Simulation summary

DFT (r2SCAN) predicts that an O vacancy in amorphous InGaZnO4 (cooled at 3 K/ps) (mean over O sites bonded to 2 In + 1 Zn) (remark: a learned potential made the glass; not checked against measurements) has a site energy relative to the O-site mean in charge state +2 of -0.06 eV. DFT (r2SCAN) gives vacant O site in amorphous In–Ga–Zn oxide (In:Ga:Zn = 1:1:4) (O-site average, CN(O–Zn) = 3) (remark: a learned potential made the glass; not checked against measurements) a site energy relative to the O-site mean in charge state +2 of -0.15 eV. DFT (r2SCAN) gives vacant O site in amorphous In–Ga–Zn oxide (In:Ga:Zn = 3:1:1) (O-In3Zn1 sites, averaged) (remark: a learned potential made the glass; not checked against measurements) a site energy relative to the O-site mean in charge state +2 of 0.00 eV. DFT (r2SCAN) predicts that interstitial hydrogen in amorphous indium gallium zinc oxide (In:Ga:Zn = 4:2:3) (O-In2Zn1 sites, averaged) (remark: a learned potential made the glass; not checked against measurements) has a site energy relative to the O-site mean in charge state +1 of -0.36 eV.